With ωB97M-V//ωB97X-D3(BJ), we obtain for the gas-phase dissociation Mo(C4H6)⁻ → Mo⁻ + 1,3-C4H6 (ligand: butadiene) (remark: not checked against measurements; a ground state's spin is unsure) a dissociation energy at 0 K of 1.15 eV. With ωB97M-V//ωB97X-D3(BJ), we obtain for the gas-phase dissociation BCl2(NMe3)⁺ → BCl2⁺ + NMe3 (remark: not checked against measurements) a dissociation energy at 0 K of 3.61 eV. With ωB97M-V//ωB97X-D3(BJ), we obtain for the gas-phase dissociation RuO(OH)2⁻ → Ru(OH)2 + O⁻ (remark: not checked against measurements) a dissociation energy at 0 K of 5.15 eV. Calculations on the gas-phase dissociation PCl2(NHMe)⁻ (in loosely held pieces) → PCl(NHMe) + Cl⁻ with ωB97M-V//ωB97X-D3(BJ) (remark: not checked against measurements) yield a dissociation energy at 0 K of 0.96 eV. Calculations on the reaction IrO(OH)⁺(g) → Ir(OH)⁺(g) + O(g) with ωB97M-V//ωB97X-D3(BJ) (remark: not checked against measurements; unsure, as CCSD(T) disagrees) yield a dissociation energy at 0 K of 4.59 eV. Calculations on the reaction SiOF⁺(g) → SiF⁺(g) + O(g) with ωB97M-V//ωB97X-D3(BJ) (remark: not checked against measurements) yield a dissociation energy at 0 K of 2.69 eV. With ωB97M-V//ωB97X-D3(BJ), we obtain for the AlFCl⁻ + F dissociation channel of isolated AlF₂Cl⁻ (remark: not checked against measurements) a dissociation energy at 0 K of 5.33 eV. With ωB97M-V//ωB97X-D3(BJ), we obtain for the gas-phase dissociation Mo(NtBu)2Me2⁺ → Mo(NtBu)2Me + CH3⁺ (remark: not checked against measurements) a dissociation energy at 0 K of 4.96 eV.